Computed values

DFT-r2SCAN predicts that Ce₂PuS₆ (#71) has a volume of 23.2 Å³ per atom.
DFT-r2SCAN predicts that Ca4EuO(BO3)3 (Cm) has a bulk modulus of 105 GPa.
DFT-r2SCAN predicts that ScCu₄Ga (#216) has a mean Bader charge (Sc) of 1.59 e, a mean Bader charge (Cu) of -0.35 e and a mean Bader charge (Ga) of -0.21 e.
DFT-r2SCAN gives the 121Sb Mössbauer parameters of Mg₃AlSb₃ (#62) a mean isomer shift against InSb of 0.94 mm/s.
DFT-r2SCAN gives CaLaMgZn (#99) a mean spins with what they induce (La) of 0.38 μB.
DFT-r2SCAN predicts that FeCoNiPt (#47) has a states at the Fermi level of 0.50 per eV per atom.
DFT-r2SCAN gives BaAg₃Si (#129) an absorption of a small sphere in water (400 to 700 nm) of 22 μm²/μm³ and an absorption of a small sphere in water (700 to 1350 nm) of 6.4 μm²/μm³.
DFT-r2SCAN predicts that TmMnGe (#62) has a nearest neighbours (Mn–Ge) of 2.61 Å and a nearest neighbours (Tm–Ge) of 2.93 Å.